Relaxed structures from a DFT study of interstitial H in amorphous Sn-Zn oxide (Sn:Zn = 2:1)

They can include metastable forms and reference structures, such as a clean host or a free molecule. Learned potentials proposed many of the starting structures, and made any amorphous part.

A periodic cell (HO95Sn38Zn19, charge +1), relaxed in r2SCAN:
153
Lattice="12.4927 0 0 0 12.4927 0 0 0 12.4927" pbc="T T T"
O 1.628 10.425 0.028
O 0.324 0.99 0.14
O 11.522 3.598 0.123
Sn 4.131 3.8 0.082
O 4.045 5.821 0.071
Sn 3.801 9.841 0.105
O 9.31 1.754 0.177
O 8.423 4.186 0.22
O 8.196 7.157 0.161
O 2.894 2.042 0.266
O 10.809 9.234 0.258
Sn 0.93 2.868 0.403
O 5.845 2.993 0.441
O 10.516 6.112 0.396
O 5.269 8.315 0.366
Sn 7.763 11.649 0.419
O 0.744 7.338 0.457
O 1.629 4.715 0.915
Sn 2.581 6.895 0.991
O 8.12 9.725 1.082
Zn 12.219 10.352 1.13
Sn 9.836 7.785 1.321
Sn 9.853 3.358 1.427
O 11.047 11.956 1.378
O 5.098 10.425 1.847
O 3.08 8.674 1.855
O 2.403 12.382 1.877
O 3.819 3.491 2.218
O 8.232 12.31 2.206
Sn 3.563 1.471 2.339
Zn 5.084 8.526 2.352
O 10.845 1.98 2.546
O 1.295 2.437 2.496
O 11.402 7.738 2.622
O 8.202 2.905 2.673
O 5.463 0.704 2.815
O 9.898 4.868 2.791
O 0.492 10.276 2.904
Sn 2.042 4.357 2.998
O 2.721 6.222 2.976
O 8.653 7.747 2.953
Zn 8.312 9.703 3.053
Sn 10.185 12.42 3.134
Zn 7.358 1.284 3.238
O 0.056 4.463 3.522
Zn 2.136 9.199 3.464
O 10.068 10.392 3.473
Zn 11.273 6.004 3.609
Sn 5.221 11.326 3.594
Zn 1.39 11.969 3.576
Zn 7.171 6.958 3.82
O 5.368 7.483 3.823
Sn 12.238 2.434 3.946
Sn 11.617 9.187 4.053
O 6.758 10.013 4.111
O 11.994 0.296 4.181
O 3.065 0.784 4.169
Sn 8.705 4.095 4.221
O 3.582 10.334 4.328
O 8.892 0.647 4.522
O 7.048 5.169 4.606
Zn 3.988 6.552 4.64
O 2.679 3.757 4.83
O 0.924 8.559 4.847
O 11.041 7.478 5.179
O 10.747 2.749 5.358
O 7.732 2.844 5.476
O 9.869 5.18 5.495
O 0.904 1.915 5.582
O 1.505 11.463 5.634
O 5.571 11.697 5.589
O 5.061 2.254 5.732
O 7.793 7.858 5.686
Sn 3.021 1.914 5.808
O 11.484 10.254 5.795
Zn 0.439 6.938 5.852
Sn 6.03 3.988 5.976
O 4.512 5.24 6.046
O 2.577 6.824 6.064
Sn 6.826 9.849 6.131
O 0.498 5.021 6.161
Sn 0.035 0.181 6.312
Sn 9.111 1.542 6.347
H 7.25 7.338 6.312
Sn 3.479 10.931 6.258
Sn 9.632 6.951 6.502
Sn 2.502 4.781 6.637
Zn 5.854 0.769 6.736
Zn 0.682 9.705 6.716
O 8.427 10.829 6.679
Sn 11.257 4.131 6.837
O 10.59 0.241 6.917
O 4.972 9.638 6.96
O 3.628 0.297 7.058
O 2.475 9.613 7.444
Sn 10.297 10.496 7.372
O 7.612 0.873 7.512
O 2.907 2.999 7.545
O 9.466 3.215 7.612
O 10.927 5.935 7.734
O 8.202 6.14 7.733
O 0.542 7.785 7.838
O 6.354 3.886 7.937
Sn 2.566 7.616 7.928
O 10.016 8.468 7.851
O 0.943 0.833 8.012
O 7.03 8.756 8.025
O 12.215 11.002 8.084
O 12.254 3.359 8.333
O 2.363 5.625 8.482
Zn 7.984 11.784 8.585
Zn 2.829 0.99 8.812
Sn 8.165 4.215 8.823
Sn 5.342 9.356 9.024
O 4.137 7.705 9.064
O 6.206 11.269 9.055
Sn 11.627 7.109 9.207
O 9.704 11.075 9.179
Sn 8.052 7.551 9.273
Zn 5.364 2.928 9.445
Sn 0.012 12.428 9.514
O 4.589 1.137 9.678
Zn 2.332 4.202 9.748
O 7.27 2.834 10.064
O 9.829 6.976 10.126
Sn 11.686 3.528 10.188
O 9.772 4.151 10.246
O 7.555 5.674 10.188
O 1.843 0.096 10.348
O 11.288 1.427 10.347
O 11.957 8.789 10.286
O 12.3 5.597 10.394
O 6.231 7.977 10.398
O 4.206 10.264 10.432
O 4.063 3.903 10.565
O 8.5 9.109 10.631
Sn 5.3 12.067 10.714
O 1.091 3.245 10.879
Sn 10.303 9.985 10.881
Zn 4.488 7.092 11.03
O 11.817 11.398 11.125
Sn 9.097 5.667 11.529
Zn 0.949 8.752 11.575
O 2.903 8.144 11.706
O 9.322 11.665 11.698
O 6.796 0.621 11.846
O 6.407 10.654 11.823
Sn 7.481 2.521 11.979
Sn 10.838 0.477 12.145
Sn 7.079 8.742 12.112
O 4.007 11.929 12.314
Sn 2.047 12.425 12.335
Zn 12.336 5.771 12.372

A periodic cell (HO95Sn38Zn19, charge +1), relaxed in HSE06:
153
Lattice="12.4927 0 0 0 12.4927 0 0 0 12.4927" pbc="T T T"
O 1.619 10.423 0.032
O 0.32 0.988 0.124
Sn 4.077 3.814 0.121
O 4.091 5.839 0.088
O 8.175 7.182 0.144
Sn 3.773 9.831 0.108
O 9.332 1.782 0.164
O 11.56 3.664 0.208
O 8.438 4.189 0.224
O 2.888 2.005 0.277
O 5.268 8.351 0.339
O 10.797 9.249 0.253
Sn 0.933 2.851 0.404
O 5.822 3.04 0.398
O 10.473 6.15 0.386
O 0.765 7.23 0.439
Sn 7.791 11.667 0.419
O 1.828 4.611 0.876
Sn 2.601 6.862 0.986
O 8.124 9.74 1.074
Zn 12.191 10.379 1.151
Sn 9.806 7.816 1.307
Sn 9.858 3.362 1.44
O 11.037 11.99 1.377
O 3.057 8.644 1.845
O 5.053 10.408 1.867
O 2.389 12.375 1.877
O 8.253 12.319 2.2
Sn 3.578 1.426 2.334
O 3.851 3.419 2.25
Zn 5.063 8.504 2.329
O 1.275 2.43 2.491
O 10.834 1.994 2.571
O 11.371 7.765 2.604
O 8.2 2.918 2.675
O 5.46 0.662 2.821
O 9.904 4.855 2.81
O 8.626 7.763 2.925
O 0.476 10.277 2.917
Sn 2.08 4.311 2.988
O 2.739 6.173 2.95
Zn 8.319 9.721 3.057
Sn 10.196 12.435 3.143
Zn 7.366 1.283 3.227
O 0.092 4.467 3.498
Zn 2.123 9.202 3.459
O 10.081 10.41 3.471
Zn 11.293 6.012 3.562
Sn 5.217 11.296 3.602
Zn 1.37 11.982 3.587
Zn 7.163 6.963 3.833
O 5.359 7.474 3.806
Sn 12.242 2.451 3.943
Sn 11.608 9.179 4.057
O 6.76 10.008 4.131
O 11.991 0.314 4.184
O 3.063 0.791 4.166
Sn 8.689 4.107 4.22
O 3.571 10.342 4.343
O 8.907 0.664 4.52
O 7.037 5.162 4.611
Zn 3.997 6.517 4.629
O 2.68 3.756 4.83
O 0.906 8.546 4.836
O 11.028 7.45 5.156
O 10.773 2.753 5.374
O 7.747 2.858 5.483
O 9.837 5.166 5.518
O 0.916 1.913 5.562
O 5.566 11.695 5.575
O 5.072 2.264 5.726
O 7.8 7.857 5.7
O 1.484 11.472 5.652
Sn 3.034 1.919 5.796
O 11.463 10.208 5.805
Zn 0.432 6.939 5.871
Sn 6.035 3.989 5.992
O 4.511 5.22 6.047
O 2.581 6.81 6.068
Sn 6.829 9.846 6.141
O 0.497 5.016 6.161
Sn 0.044 0.217 6.319
Sn 9.135 1.559 6.339
H 7.271 7.346 6.338
Sn 3.474 10.938 6.258
Sn 9.636 6.949 6.5
Sn 2.496 4.775 6.632
Zn 5.902 0.778 6.672
Zn 0.684 9.722 6.71
O 8.43 10.804 6.692
Sn 11.248 4.147 6.825
O 10.603 0.243 6.892
O 3.608 0.293 7.038
O 4.989 9.683 6.98
O 2.487 9.595 7.408
Sn 10.304 10.494 7.375
O 7.643 0.868 7.481
O 2.904 2.998 7.511
O 9.465 3.224 7.62
O 10.94 5.949 7.715
O 8.217 6.15 7.743
O 10.034 8.463 7.84
O 6.366 3.883 7.943
Sn 2.571 7.609 7.916
O 0.556 7.782 7.86
O 0.935 0.838 8.024
O 7.021 8.742 8.023
O 12.207 11.014 8.086
O 12.229 3.357 8.31
O 2.378 5.624 8.47
Zn 7.987 11.788 8.576
Zn 2.845 0.955 8.814
Sn 8.165 4.215 8.828
Sn 5.349 9.364 9.027
O 4.124 7.736 9.062
O 6.227 11.257 9.095
Sn 11.606 7.125 9.193
O 9.708 11.062 9.173
Sn 8.045 7.551 9.274
Zn 5.353 2.933 9.506
Sn 0.014 12.429 9.516
O 4.6 1.113 9.702
Zn 2.313 4.233 9.774
O 7.271 2.854 10.086
Sn 11.672 3.532 10.149
O 9.811 6.964 10.111
O 7.554 5.675 10.18
O 11.298 1.435 10.348
O 9.772 4.156 10.259
O 11.935 8.774 10.304
O 1.833 0.085 10.356
O 12.273 5.598 10.353
O 6.243 7.992 10.39
O 4.234 10.257 10.447
O 4.015 3.884 10.607
O 8.513 9.105 10.63
Sn 5.31 12.057 10.738
O 1.045 3.267 10.887
Sn 10.303 9.992 10.875
Zn 4.5 7.118 11.043
O 11.802 11.408 11.111
Sn 9.07 5.678 11.53
Zn 0.934 8.719 11.606
O 2.892 8.143 11.719
O 9.33 11.677 11.692
O 6.434 10.682 11.839
O 6.802 0.64 11.883
Sn 7.471 2.541 11.997
Sn 10.838 0.485 12.134
Sn 7.079 8.772 12.099
Zn 12.265 5.746 12.327
O 3.994 11.899 12.315
Sn 2.046 12.421 12.339

A periodic cell (HO95Sn38Zn19, charge +1), relaxed in r2SCAN:
153
Lattice="12.4927 0 0 0 12.4927 0 0 0 12.4927" pbc="T T T"
Sn 4.133 3.78 0.028
O 4.012 5.798 0.028
O 1.606 10.425 0.039
O 0.316 1.007 0.138
O 11.512 3.616 0.12
O 8.12 7.102 0.145
Sn 3.761 9.812 0.098
O 9.304 1.732 0.194
O 2.879 2.045 0.247
O 8.431 4.159 0.222
O 5.211 8.287 0.342
O 10.816 9.242 0.271
Sn 0.925 2.892 0.387
O 5.848 2.999 0.419
O 10.503 6.174 0.382
Sn 7.765 11.602 0.457
O 0.673 7.384 0.644
O 1.571 4.774 0.914
Sn 2.578 6.868 0.996
O 8.131 9.638 1.102
Zn 12.216 10.423 1.125
Sn 9.721 7.837 1.25
Sn 9.853 3.337 1.431
O 11.036 11.977 1.385
H 12.243 7.631 1.841
O 3.081 8.663 1.844
O 5.149 10.391 1.844
O 2.397 12.395 1.888
O 3.796 3.511 2.176
O 8.227 12.256 2.242
Zn 5.092 8.498 2.34
Sn 3.559 1.491 2.351
O 1.285 2.463 2.473
O 11.484 7.702 2.532
O 10.845 1.973 2.556
O 8.194 2.877 2.667
O 5.447 0.703 2.771
O 9.878 4.857 2.776
O 0.49 10.266 2.895
Sn 2.037 4.369 3
O 2.741 6.228 2.977
O 8.742 7.726 2.957
Zn 8.303 9.666 3.131
Zn 7.339 1.262 3.217
Sn 10.189 12.416 3.151
O 10.092 10.364 3.448
O 0.045 4.462 3.52
Zn 2.155 9.204 3.469
Sn 5.224 11.311 3.577
Zn 1.413 11.971 3.599
Zn 11.203 5.932 3.73
O 5.428 7.526 3.846
Sn 12.246 2.433 3.944
Zn 7.247 7.011 3.982
Sn 11.638 9.219 4.092
O 12.002 0.299 4.186
O 3.01 0.854 4.172
Sn 8.678 4.084 4.205
O 6.79 10.1 4.202
O 3.561 10.327 4.295
O 8.897 0.648 4.527
O 7.032 5.161 4.584
Zn 4.034 6.594 4.648
O 2.681 3.775 4.827
O 0.931 8.571 4.843
O 11.037 7.476 5.1
O 10.753 2.76 5.354
O 7.733 2.85 5.492
O 9.867 5.198 5.452
O 5.344 11.874 5.489
O 0.892 1.946 5.603
O 8.054 7.967 5.556
O 1.515 11.479 5.638
O 5.044 2.315 5.741
Sn 3.015 1.938 5.848
O 11.506 10.281 5.813
Zn 0.416 6.972 5.872
Sn 6.035 4.033 5.995
O 2.582 6.862 6.035
O 0.496 5.052 6.13
O 4.516 5.28 6.054
Sn 6.991 9.561 6.162
Sn 3.55 10.985 6.223
Sn 0.05 0.202 6.324
Sn 9.144 1.554 6.343
Sn 9.564 6.982 6.472
Zn 5.955 0.819 6.59
Sn 2.501 4.829 6.607
Zn 0.737 9.76 6.734
O 8.431 10.791 6.731
Sn 11.263 4.156 6.823
O 10.607 0.242 6.927
O 5.097 9.722 6.938
O 3.543 0.336 7.1
O 2.56 9.636 7.406
Sn 10.317 10.489 7.396
O 7.632 0.87 7.481
O 2.882 3.073 7.568
O 9.494 3.212 7.61
O 10.941 5.976 7.664
O 8.234 6.078 7.769
O 0.553 7.841 7.828
O 6.359 3.858 7.95
Sn 2.569 7.636 7.907
O 10.108 8.458 7.856
O 0.915 0.857 8.041
O 7.059 8.698 8.071
O 12.229 10.986 8.115
O 12.277 3.414 8.326
O 2.354 5.655 8.462
Zn 7.963 11.759 8.539
Sn 8.174 4.184 8.823
Zn 2.834 0.892 8.859
Sn 5.352 9.365 9.007
O 4.132 7.729 9.052
O 6.226 11.245 9.125
Sn 11.583 7.153 9.159
O 9.702 11.081 9.196
Sn 8.002 7.458 9.306
Zn 5.384 2.871 9.437
Sn 12.482 12.428 9.526
Zn 2.367 4.088 9.599
O 4.577 1.107 9.748
O 7.297 2.766 10.053
O 9.801 6.939 10.114
Sn 11.699 3.556 10.178
O 9.776 4.128 10.248
O 7.529 5.605 10.222
O 11.284 1.441 10.349
O 11.926 8.78 10.315
O 1.823 0.06 10.366
O 12.265 5.648 10.391
O 6.201 7.941 10.395
O 4.071 3.875 10.516
O 4.214 10.224 10.465
O 8.488 9.064 10.655
Sn 5.31 12.042 10.763
O 1.099 3.279 10.866
Sn 10.273 9.985 10.88
Zn 4.428 7.074 10.99
O 11.799 11.398 11.142
Sn 9.098 5.633 11.532
Zn 0.888 8.755 11.613
O 2.801 8.087 11.714
O 9.311 11.646 11.728
O 6.792 0.591 11.905
O 6.41 10.625 11.863
Sn 7.483 2.493 11.976
Sn 10.83 0.483 12.14
Sn 7.032 8.709 12.101
O 3.991 11.896 12.339
Zn 12.326 5.799 12.351
Sn 2.043 12.436 12.353

A periodic cell (HO95Sn38Zn19, charge +1), relaxed in HSE06:
153
Lattice="12.4927 0 0 0 12.4927 0 0 0 12.4927" pbc="T T T"
Sn 4.124 3.771 0.037
O 3.985 5.785 0.023
O 1.607 10.43 0.045
O 0.32 1.007 0.128
O 8.117 7.122 0.129
Sn 3.747 9.804 0.101
O 9.312 1.739 0.191
O 2.87 2.046 0.247
O 11.511 3.623 0.153
O 8.447 4.154 0.215
O 5.215 8.301 0.319
O 10.801 9.251 0.27
Sn 0.919 2.887 0.393
O 5.854 3.024 0.391
O 10.48 6.192 0.376
Sn 7.793 11.612 0.451
O 0.674 7.355 0.635
O 1.578 4.748 0.924
Sn 2.567 6.851 0.992
O 8.133 9.65 1.091
Zn 12.194 10.437 1.143
Sn 9.705 7.851 1.239
Sn 9.851 3.334 1.44
O 11.031 12.006 1.387
O 3.067 8.64 1.833
H 12.22 7.634 1.854
O 5.111 10.374 1.856
O 2.389 12.411 1.882
O 3.79 3.48 2.17
O 8.239 12.251 2.237
Zn 5.074 8.475 2.321
Sn 3.561 1.477 2.351
O 1.263 2.465 2.471
O 11.465 7.712 2.528
O 10.831 1.988 2.582
O 8.187 2.887 2.667
O 5.433 0.677 2.767
O 9.872 4.842 2.786
O 8.72 7.745 2.932
O 0.477 10.265 2.907
Sn 2.033 4.351 2.993
O 2.749 6.196 2.955
Zn 8.309 9.688 3.132
Zn 7.342 1.258 3.188
Sn 10.199 12.425 3.16
O 0.055 4.457 3.539
Zn 2.146 9.206 3.465
O 10.108 10.377 3.454
Sn 5.215 11.29 3.576
Zn 1.398 11.985 3.605
Zn 11.198 5.921 3.731
O 5.423 7.517 3.832
Sn 12.246 2.44 3.951
Zn 7.242 7.011 3.983
Sn 11.636 9.211 4.102
O 11.999 0.313 4.187
O 3.001 0.874 4.165
Sn 8.661 4.091 4.203
O 6.79 10.108 4.226
O 3.548 10.336 4.3
O 8.913 0.663 4.521
O 7.024 5.153 4.592
Zn 4.043 6.556 4.63
O 2.678 3.78 4.818
O 0.919 8.555 4.833
O 11.027 7.464 5.092
O 10.78 2.759 5.383
O 7.75 2.86 5.498
O 9.854 5.189 5.458
O 5.303 11.903 5.46
O 0.904 1.942 5.589
O 8.057 7.953 5.564
O 1.494 11.486 5.647
O 5.055 2.323 5.739
Sn 3.026 1.944 5.839
O 11.497 10.241 5.827
Zn 0.412 6.976 5.896
Sn 6.041 4.032 6.007
O 2.589 6.849 6.039
O 0.497 5.05 6.147
O 4.518 5.26 6.05
Sn 7.007 9.542 6.173
Sn 3.548 10.995 6.215
Sn 0.062 0.23 6.331
Sn 9.175 1.568 6.333
Zn 6.017 0.826 6.512
Sn 9.568 6.977 6.474
Sn 2.5 4.826 6.6
Zn 0.743 9.774 6.74
O 8.444 10.758 6.744
Sn 11.262 4.167 6.828
O 10.622 0.238 6.902
O 5.132 9.78 6.952
O 3.496 0.332 7.082
O 7.668 0.859 7.443
O 2.58 9.62 7.366
Sn 10.33 10.48 7.403
O 2.882 3.076 7.535
O 9.494 3.223 7.613
O 10.954 5.989 7.652
O 8.255 6.08 7.784
O 10.12 8.452 7.848
O 6.378 3.856 7.949
Sn 2.58 7.631 7.893
O 0.571 7.837 7.856
O 0.895 0.863 8.055
O 7.048 8.668 8.066
O 12.226 10.993 8.124
O 12.254 3.423 8.332
O 2.381 5.656 8.451
Zn 7.973 11.76 8.527
Sn 8.181 4.188 8.826
Zn 2.845 0.854 8.863
O 4.125 7.761 9.046
Sn 5.364 9.371 9.005
Sn 11.571 7.16 9.157
O 9.713 11.069 9.194
O 6.262 11.225 9.168
Sn 8.001 7.455 9.31
Zn 5.39 2.859 9.459
Sn 12.479 12.429 9.531
Zn 2.363 4.117 9.621
O 4.595 1.072 9.752
O 7.308 2.78 10.062
O 9.791 6.935 10.107
Sn 11.691 3.563 10.174
O 7.537 5.607 10.217
O 9.778 4.138 10.253
O 11.906 8.774 10.322
O 1.813 0.053 10.372
O 11.294 1.445 10.358
O 12.244 5.654 10.381
O 6.213 7.952 10.39
O 4.056 3.841 10.533
O 4.243 10.217 10.474
O 8.498 9.064 10.654
Sn 5.323 12.027 10.78
O 1.073 3.307 10.882
Sn 10.275 9.989 10.878
Zn 4.433 7.104 11.003
O 11.79 11.406 11.136
Sn 9.089 5.639 11.532
Zn 0.881 8.749 11.623
O 2.8 8.094 11.724
O 9.325 11.655 11.725
O 6.804 0.598 11.92
O 6.425 10.642 11.89
Sn 7.49 2.498 11.978
Sn 10.835 0.49 12.136
Sn 7.036 8.729 12.091
Zn 12.299 5.785 12.348
O 3.979 11.874 12.331
Sn 2.043 12.434 12.354

A periodic cell (HO95Sn38Zn19, charge -1), relaxed in r2SCAN:
153
Lattice="12.4927 0 0 0 12.4927 0 0 0 12.4927" pbc="T T T"
Sn 4.11 3.812 0.046
O 3.973 5.824 0.004
O 1.606 10.435 0.03
O 0.319 0.981 0.144
O 11.483 3.536 0.086
Sn 3.784 9.823 0.102
O 9.28 1.738 0.19
O 2.88 2.05 0.242
O 8.409 4.171 0.236
O 8.235 7.165 0.152
O 5.251 8.308 0.279
O 10.814 9.251 0.282
Sn 0.911 2.866 0.381
O 5.832 3.03 0.423
O 10.541 6.066 0.397
O 0.718 7.37 0.414
Sn 7.739 11.64 0.449
O 1.534 4.733 0.882
Sn 2.551 6.924 0.964
O 8.079 9.729 1.106
Zn 12.251 10.347 1.185
Sn 9.914 7.757 1.32
Sn 9.842 3.345 1.437
O 11.042 11.943 1.394
O 3.101 8.686 1.818
O 5.162 10.376 1.839
O 2.434 12.402 1.868
O 3.772 3.543 2.174
O 8.213 12.306 2.232
Sn 3.533 1.523 2.347
Zn 5.144 8.474 2.306
O 10.838 1.959 2.531
O 1.279 2.46 2.469
O 11.47 7.707 2.641
O 8.202 2.888 2.689
O 5.442 0.738 2.764
O 9.895 4.843 2.806
O 2.616 6.262 2.924
O 8.732 7.729 2.905
O 0.535 10.228 2.934
Sn 1.995 4.391 2.989
Zn 8.298 9.634 3.09
Sn 10.18 12.386 3.158
Zn 7.343 1.283 3.263
O 5.527 7.042 3.351
O 0.02 4.442 3.535
O 10.064 10.362 3.475
Sn 5.243 11.346 3.55
Zn 1.628 11.762 3.618
Zn 11.245 6.003 3.668
Zn 2.355 8.915 3.679
Sn 12.23 2.407 3.935
Zn 7.297 6.944 3.903
Sn 11.647 9.184 4.071
O 11.948 0.309 4.215
O 2.998 0.911 4.168
O 6.716 9.985 4.153
O 3.438 10.646 4.2
Sn 8.752 4.027 4.266
O 8.882 0.613 4.541
Zn 4.084 6.723 4.593
H 3.689 8.332 4.581
O 7.142 5.149 4.685
O 2.651 3.797 4.822
O 0.903 8.584 4.949
O 11.033 7.492 5.207
O 10.676 2.77 5.316
O 7.693 2.784 5.474
O 9.883 5.197 5.491
O 8.014 7.94 5.536
O 5.432 11.85 5.486
O 0.852 1.959 5.614
O 5.02 2.341 5.745
O 1.515 11.496 5.692
Sn 2.984 1.968 5.838
O 11.49 10.319 5.798
Zn 0.365 6.957 5.949
Sn 6.021 4.058 5.978
O 4.511 5.333 5.987
O 2.48 6.818 6.119
Sn 6.998 9.57 6.137
O 0.465 5.018 6.17
Sn 3.566 10.996 6.215
Sn 0.013 0.189 6.29
Sn 9.108 1.529 6.354
Sn 9.536 6.977 6.478
Zn 5.904 0.836 6.62
Sn 2.493 4.844 6.615
Zn 0.746 9.765 6.705
O 8.441 10.796 6.705
Sn 11.229 4.152 6.828
O 5.094 9.711 6.902
O 10.594 0.265 6.97
O 3.592 0.353 7.076
O 2.572 9.641 7.41
Sn 10.32 10.466 7.398
O 7.601 0.865 7.503
O 2.873 3.077 7.559
O 9.436 3.221 7.598
O 10.911 5.968 7.705
O 8.21 6.091 7.787
O 6.329 3.881 7.942
Sn 2.557 7.636 7.942
O 0.543 7.846 7.901
O 10.043 8.452 7.886
O 0.914 0.824 8.019
O 7.065 8.717 8.05
O 12.221 10.958 8.128
O 12.197 3.342 8.326
O 2.361 5.64 8.507
Zn 7.978 11.752 8.534
Zn 2.814 0.888 8.833
Sn 8.145 4.206 8.831
O 4.166 7.717 9.028
Sn 5.356 9.373 8.982
O 6.223 11.264 9.069
Sn 11.578 7.135 9.188
O 9.705 11.088 9.191
Sn 8.023 7.494 9.303
Zn 5.355 2.885 9.428
Sn 12.463 12.425 9.512
O 4.564 1.111 9.714
Zn 2.339 4.121 9.658
O 7.261 2.792 10.057
O 9.802 6.945 10.143
Sn 11.663 3.529 10.188
O 7.522 5.632 10.237
O 9.741 4.125 10.255
O 11.906 8.791 10.305
O 1.81 0.071 10.356
O 11.262 1.423 10.36
O 12.249 5.597 10.373
O 6.241 7.977 10.38
O 4.207 10.262 10.397
O 4.056 3.865 10.532
O 8.502 9.1 10.631
Sn 5.307 12.043 10.719
O 1.077 3.237 10.851
Sn 10.283 9.996 10.899
Zn 4.478 7.127 11.011
O 11.795 11.403 11.137
Sn 9.092 5.644 11.548
Zn 0.923 8.786 11.55
O 2.87 8.166 11.657
O 9.301 11.664 11.727
O 6.419 10.648 11.807
O 6.764 0.619 11.887
Sn 7.464 2.513 11.98
Sn 7.091 8.736 12.111
Sn 10.827 0.474 12.168
Zn 12.367 5.767 12.34
O 4.001 11.895 12.308
Sn 2.047 12.425 12.345

A periodic cell (HO95Sn38Zn19, charge -1), relaxed in HSE06:
153
Lattice="12.4927 0 0 0 12.4927 0 0 0 12.4927" pbc="T T T"
O 3.95 5.813 -0.001
O 1.604 10.439 0.038
O 0.319 0.979 0.135
O 11.484 3.548 0.123
Sn 4.099 3.805 0.059
O 8.231 7.187 0.133
Sn 3.764 9.818 0.124
O 9.285 1.749 0.185
O 2.87 2.046 0.246
O 8.425 4.169 0.232
O 5.252 8.332 0.259
O 10.791 9.264 0.273
Sn 0.904 2.857 0.389
O 5.837 3.062 0.397
O 10.519 6.088 0.395
O 0.728 7.331 0.398
Sn 7.764 11.655 0.44
O 1.549 4.703 0.89
Sn 2.546 6.907 0.963
O 8.073 9.747 1.096
Zn 12.203 10.376 1.196
Sn 9.896 7.777 1.307
Sn 9.838 3.345 1.448
O 11.013 11.983 1.391
O 3.087 8.656 1.823
O 5.12 10.353 1.861
O 2.427 12.408 1.863
O 3.767 3.511 2.169
O 8.22 12.308 2.223
Sn 3.526 1.506 2.347
Zn 5.135 8.441 2.285
O 1.262 2.457 2.47
O 10.824 1.978 2.556
O 11.44 7.726 2.629
O 8.195 2.901 2.695
O 5.422 0.707 2.754
O 9.89 4.831 2.823
O 2.623 6.231 2.904
O 8.714 7.757 2.878
O 0.47 10.261 2.937
Sn 1.993 4.371 2.983
Zn 8.293 9.662 3.089
Zn 7.341 1.281 3.226
Sn 10.183 12.397 3.171
O 5.554 6.996 3.295
O 0.03 4.439 3.542
O 10.063 10.381 3.483
Zn 11.246 6.008 3.646
Sn 5.218 11.328 3.553
Zn 1.625 11.726 3.616
Zn 2.42 8.829 3.739
Sn 12.227 2.415 3.941
Zn 7.31 6.934 3.889
Sn 11.643 9.181 4.066
O 11.926 0.334 4.231
O 3.003 0.92 4.164
O 6.711 10.002 4.183
O 3.423 10.628 4.218
Sn 8.738 4.034 4.271
O 8.887 0.637 4.534
Zn 4.138 6.662 4.559
H 3.781 8.296 4.614
O 7.132 5.14 4.693
O 2.654 3.805 4.813
O 0.898 8.571 4.922
O 11.031 7.468 5.19
O 10.7 2.775 5.344
O 7.715 2.801 5.496
O 9.86 5.185 5.513
O 8.018 7.922 5.541
O 5.376 11.889 5.456
O 0.87 1.961 5.596
O 5.036 2.355 5.742
O 1.493 11.505 5.695
Sn 3.001 1.975 5.824
O 11.478 10.262 5.806
Sn 6.028 4.063 5.998
O 4.513 5.319 5.992
Zn 0.36 6.961 5.969
O 2.471 6.806 6.124
Sn 7.015 9.543 6.148
O 0.461 5.012 6.18
Sn 3.563 11.014 6.214
Sn 0.027 0.227 6.292
Sn 9.143 1.545 6.345
Zn 5.979 0.852 6.534
Sn 9.546 6.974 6.481
Sn 2.483 4.841 6.608
Zn 0.752 9.78 6.688
O 8.45 10.759 6.716
Sn 11.225 4.165 6.834
O 10.609 0.259 6.944
O 5.129 9.777 6.918
O 3.539 0.355 7.063
O 2.588 9.625 7.36
Sn 10.334 10.456 7.399
O 7.641 0.854 7.466
O 2.875 3.083 7.52
O 9.443 3.226 7.612
O 10.928 5.984 7.696
O 8.235 6.093 7.804
O 6.347 3.881 7.949
Sn 2.564 7.631 7.926
O 0.559 7.841 7.93
O 10.054 8.448 7.875
O 0.889 0.836 8.031
O 7.05 8.682 8.045
O 12.219 10.964 8.131
O 12.178 3.357 8.331
O 2.384 5.641 8.498
Zn 7.989 11.752 8.52
Zn 2.82 0.859 8.838
Sn 8.154 4.21 8.836
O 4.153 7.752 9.023
Sn 5.367 9.382 8.98
O 6.263 11.245 9.114
Sn 11.57 7.141 9.19
O 9.718 11.077 9.182
Sn 8.02 7.489 9.309
Zn 5.359 2.874 9.457
Sn 12.458 12.423 9.513
O 4.577 1.081 9.724
Zn 2.332 4.157 9.688
O 7.271 2.807 10.07
O 9.793 6.942 10.136
Sn 11.656 3.537 10.183
O 7.532 5.633 10.235
O 9.745 4.136 10.264
O 11.888 8.786 10.314
O 1.795 0.066 10.362
O 11.272 1.429 10.366
O 12.23 5.603 10.366
O 6.249 7.988 10.377
O 4.23 10.261 10.394
O 4.036 3.836 10.555
O 8.508 9.101 10.626
Sn 5.315 12.027 10.734
O 1.05 3.266 10.87
Sn 10.28 10.003 10.889
Zn 4.478 7.159 11.02
O 11.782 11.412 11.13
Sn 9.085 5.653 11.55
Zn 0.912 8.782 11.569
O 2.869 8.179 11.676
O 9.308 11.676 11.713
O 6.428 10.668 11.832
O 6.77 0.63 11.904
Sn 7.469 2.521 11.984
Sn 7.093 8.759 12.1
Sn 10.825 0.485 12.158
Zn 12.342 5.744 12.341
O 3.985 11.868 12.303
Sn 2.042 12.42 12.345
